First-principles data

| crystal | space group | system | theory | result |
|---|---|---|---|---|
| MgNb3Ru4 | I4/mmm | - | r2SCAN meta-GGA | plasma frequency 3.41 eV; rms Fermi velocity 4.09 ×10⁵ m/s; resistivity times mean free path 18.8 ×10⁻¹⁶ Ω m²; lowest plasma frequency 2.46 eV; highest plasma frequency 3.80 eV; resistivity times mean free path along best axis 15.4 ×10⁻¹⁶ Ω m² |
| KTl₂NdI₆ | R3 | - | r²SCAN+rVV10 | nearest neighbours (Nd–I) 3.11 Å; nearest neighbours (K–I) 3.39 Å; nearest neighbours (Tl–I) 3.44 Å |
| NaTl$_2$SnCl$_5$ | Cmc2$_1$, orthorhombic | - | r²SCAN+rVV10 | nearest neighbours (Sn–Cl) 2.65 Å; nearest neighbours (Na–Cl) 2.67 Å; nearest neighbours (Tl–Cl) 2.98 Å |
| Ba5Ga3Al2Sn | P-6m2 | 119Sn Mössbauer spectrum | r2SCAN meta-GGA | isomer shift against CaSnO3 or SnO2 (Sn) 1.95 mm/s; quadrupole splitting (Sn) 0.11 mm/s; field gradient Vzz (Sn) -1.32 ×10²¹ V/m²; field gradient's asymmetry (Sn) 0.00 |
| Ba2PtBi2 | C2/m | - | r²SCAN+rVV10 | shear modulus 17.3 GPa; Young's modulus 45.3 GPa; Poisson ratio 0.31; density 8.75 g/cm³; hydrostatic bulk modulus 39.0 GPa; universal anisotropy index 0.48 |
| Pt$_3$Cu$_5$ | C2/m, monoclinic | - | r2SCAN meta-GGA | permittivity at 633 nm (ε1) -9.3; permittivity at 633 nm (ε2) 19 |
| C$_2$H$_8$N$_2$S$_2$Zn$_2$ | Pbca, orthorhombic | - | r²SCAN+rVV10 | quadrupole coupling size (S) 5.17 MHz; highest NQR line (S) 2.74 MHz |
| geversite (PtSb$_2$) | - | - | r2SCAN meta-GGA | absorption of a small sphere in water (400 to 700 nm) 7.0 μm²/μm³; absorption of a small sphere in water (700 to 1350 nm) 1.8 μm²/μm³ |